DFT results

Task: estimate the PBEsol result for orthorhombic RbNa2H3 (Immm) (remark: doubtful).
Answer: effective mass of electrons 0.65 m_0

Task: estimate the LMBJ result for triclinic Hg2SiSe3S (P1).
Answer: effective mass of electrons 0.23 m_0

Q: What does WC give for Mg2ZnCdSe4 (Cm)?
A: The effective mass of electrons is 0.13 m_0.

Task: estimate the rVV10 result for InSeF (C2/m).
Answer: effective mass of electrons 0.20 m_0

Q: What does r²SCAN give for Cs3RbBr4 (Cmmm)?
A: The effective mass of electrons is 0.39 m_0.

Q: What does PBEsol+D3 give for trigonal KGeAs (P3m1) (remark: doubtful: the gap is so narrow that the bands may be inverted)?
A: The effective mass of electrons is 0.11 m_0.

Q: What does MVS give for Cs2Li2SeTe (P4mm) (remark: doubtful)?
A: The effective mass of electrons is 0.59 m_0.

Task: estimate the OFR2 result for In4AlAs5 (R3m) (remark: doubtful: the gap is so narrow that the bands may be inverted).
Answer: effective mass of electrons 0.02 m_0

Task: estimate the r²SCAN result for trigonal MgCd2Zn3S6 (P3m1).
Answer: effective mass of electrons 0.20 m_0

Task: estimate the PBEsol result for tetragonal LiAgAl2Te4 (I-42m).
Answer: effective mass of electrons 0.17 m_0

Task: estimate the SCAN+rVV10 result for tetragonal Sr2In2O5 (P4/mmm).
Answer: effective mass of electrons 0.22 m_0

Task: estimate the TASK result for tetragonal BSi2As (I-42d).
Answer: effective mass of electrons 0.28 m_0

Task: estimate the optPBE-vdW result for tetragonal RbAuH3 (I4/mmm).
Answer: effective mass of electrons 0.38 m_0

Q: What does r²SCAN give for LiHTe (P21/m) (remark: doubtful: it relaxed to a cell whose proportions differ from the given one's by over 8%)?
A: The effective mass of electrons is 0.43 m_0.

Task: estimate the r²SCAN result for tetragonal InCu2PSe4 (I-42m) (remark: doubtful: the gap is so narrow that the bands may be inverted).
Answer: effective mass of electrons 0.35 m_0

Task: estimate the AK13 result for tetragonal Mg2GeSiP4 (I-4).
Answer: effective mass of electrons 0.78 m_0

Q: What does HSE06 give for CdSbP (C2)?
A: The effective mass of electrons is 0.22 m_0.

Task: estimate the PBEsol result for tetragonal CaZnGeS4 (I-4).
Answer: effective mass of electrons 0.49 m_0

Q: What does r²SCAN give for rhombohedral NaBa2AgBr6 (R3)?
A: The effective mass of electrons is 0.38 m_0.

Task: estimate the mBEEF result for GaB3N4 (P-43m).
Answer: effective mass of electrons 0.49 m_0

Q: What does r2SCAN+D4 give for Bi3O4Br (P4/mmm)?
A: The effective mass of electrons is 0.28 m_0.

Q: What does TASK give for GeSi6C7 (R3m)?
A: The effective mass of electrons is 0.38 m_0.

Q: What does r²SCAN give for Ca3AlGa2Si2NbO14 (C2) (remark: doubtful)?
A: The effective mass of electrons is 1.84 m_0.

Task: estimate the r2SCAN+D3(BJ) result for trigonal Cd4Be2STe5 (P3m1).
Answer: effective mass of electrons 0.17 m_0

Q: What does r²SCAN give for orthorhombic La2S2Se (Immm)?
A: The effective mass of electrons is 0.75 m_0.

Task: estimate the HISS result for tetragonal Pb3GeSe4 (P4/mmm).
Answer: effective mass of electrons 0.15 m_0

Q: What does PBEsol give for LaScO3 (P-6m2)?
A: The effective mass of electrons is 0.52 m_0.

Task: estimate the PBEsol result for LaLuO3 (P-6m2).
Answer: effective mass of electrons 0.50 m_0

Task: estimate the r²SCAN result for Ba2Zn2OSe2F2 (I4/mmm).
Answer: effective mass of electrons 0.35 m_0

Task: estimate the WC result for tetragonal RbNaLi2Se2 (P4mm).
Answer: effective mass of electrons 0.26 m_0

Task: estimate the r²SCAN result for MgCd2S2Te (P3m1).
Answer: effective mass of electrons 0.17 m_0

Q: What does LDA give for monoclinic CdMg2Zn2STe4 (Cm)?
A: The effective mass of electrons is 0.11 m_0.